Computed values

We ran ωB97M-V//r2SCAN+rVV10 on the reaction O-Hf(NEtMe)3* + Me2NNH2 → O-Hf(NEtMe)2(NHNMe2)* + HNEtMe (co-reactant's ligand exchange; following O-H* + Hf(NEtMe)4 → O-Hf(NEtMe)3* + HNEtMe; the grafted Hf is bonded to one O and one OH of the surface) on α-cristobalite SiO2(101) with 4.9 single Si-OH groups per nm² (1.63 nm² cell) (remark: r2SCAN+rVV10 missed its lab check on barriers; a higher saddle may lie on the way; a lower path may exist) and found that its activation barrier relative to the adsorbed state is 1.17 eV, its TS energy vs. separated reactants is 0.16 eV and its reverse barrier from the adsorbed products is 0.64 eV.
We ran transition-state theory on optB88-vdW//r2SCAN+rVV10 on the reaction HfCl4 → HfCl3* + Cl* at a full inhibitor layer of aniline (bound by aniline + OH* → C6H6N* + H2O; 4.2 per nm²) on amorphous HfO2 with 6.7 OH per nm² (1.19 nm² cell, gas at 10 Pa) (remark: not checked against measurements; an unconfirmed saddle; one patch of a glass that a learned potential made; other bonds change too; the product can fall back, so it assumes a further step that takes 1 s; with estimated vibrations) and found that its log10 of the site-normalized net reaction rate in s⁻¹ at 150 °C, with competing channels neglected is -25.2, its log10 of the site-normalized net reaction rate in s⁻¹ at 250 °C, with competing channels neglected is -23.0 and its log10 of the site-normalized net reaction rate in s⁻¹ at 350 °C, with competing channels neglected is -21.5.
We ran HSE06 on r2SCAN geometries on an O atom (bonded to 1 In and 3 Ga at 1.85 to 2.49 Å) in melt-quenched amorphous InGaZnO4 (quench rate 3 K/ps) (defect-free, quenched sample 4) (remark: such values missed their lab check; a learned potential made the glass) and found that its ¹⁷O quadrupolar coupling constant C_Q is 3.63 MHz.
We ran PBEsol at r2SCAN's lattice on interstitial N in diamond cubic Si (Fd-3m) (charge +1, C2v symmetry, local vibrational mode: the 2nd highest of 2) and found that its harmonic mode frequency ω (64-site supercell, Brillouin zone sampled at one point) is 824 cm-1.
We ran r2SCAN+rVV10//rev-vdW-DF2 on the surface reaction CH3C_ads → CH3_ads + C_ads over Ru(10-15) (remark: the same calculation in rev-vdW-DF2 missed its lab check) and found that its activation barrier relative to the adsorbed reactant is 1.12 eV.
When the reaction F(g) → F(surface) on initially bare Cu(110), after adsorbing 11.2 F per nm² (0.72 nm² cell) is calculated with rev-vdW-DF2//r2SCAN+rVV10 (remark: r2SCAN+rVV10 missed its lab check; a rebuilt layer, which a real surface needn't reach), the average reaction energy from zero to this coverage is -3.98 eV.
We ran HSE06-D3//r2SCAN+rVV10 on the HCOOH/α-Al2O3(0001) adsorption system, bare surface (coverage 0.73 per nm², intact) (remark: at best metastable, as a reacted form is lower in r2SCAN+rVV10) and found that its E_slab+ads − E_slab − E_ads,free is -1.53 eV.
We ran r2SCAN-D4/SMD//B3LYP-D4 with no outer waters and a literature proton hydration energy on the reaction [TiO(H3PO4)(H2O)4]²⁺ ⇌ [TiO(H2PO4)(H2O)4]⁺ + H⁺ in aqueous solution (ligand, in any protonation state: phosphate) (remark: the same calculation in ωB97M-V/SMD missed its lab check; the method's mean absolute error on like measurements is 4.0 log units) and found that its dissociation constant (pKa, 25 °C) is -6.8.